Computed values

Y2Sc6AlGaN10 (P1) | PBE (remark: doubtful: it includes the strain energy of another functional's geometry) | mixing energy relative to YSc3AlN5 and YSc3GaN5 in the Cm structure 0.526 meV per atom